1. AlN(10-10), with one NH2 on each top Al and one H on each top N, band of the C-H stretch of CH3 bonded to N (the highest in wavenumber of 3 such; 3 modes per cell) at the reacting site after the step N-H* + Hf(NMe2)4 → N-Hf(NMe2)3* + HNMe2, 0.9 nm² cell: r2SCAN+rVV10 (remark: the product may have lower forms) mean length of the stretching bonds 1.092 Å